First-principles data

Si₂Cl₆ adsorbed on Si-terminated IrSi(011) (axes b < a < c) precovered with 7.6 Si per nm², 1.57 nm² surface supercell by rev-vdW-DF2 -> length of the longest Cl-Si bond within the adsorbed species 2.06 Å, Si–Si bond length in the adsorbate 2.37 Å